Computed values

Au3In2GaSb2 (No. 25) | PBEsol (remark: doubtful: it includes the strain energy of another functional's geometry) | ΔH_mix relative to Au3In3Sb2 (Pmm2) and Au3Ga3Sb2 (Pmm2): 5.717 meV per atom